We ran r²SCAN+rVV10 on a free-standing ZrO$_2$ slab (parent phase: antipolar orthorhombic Pbca, orientation: (001), cation layers: 2) (indexed on a 10.1 × 5.3 × 5.1 Å cell, bare) (remark: not checked against measurements; the film left that phase as it relaxed, and what it became depends on the search) and found that its excess stress per surface in the direction of the 5.26 Å cell edge (positive values tensile) is 0.41 N/m, its half the slab's total excess 2D stress perpendicular to the 5.26 Å lattice vector (tensile positive) is 1.08 N/m and its magnitude of the excess shear stress per face along the 5.26 Å cell edge is 0.00 N/m.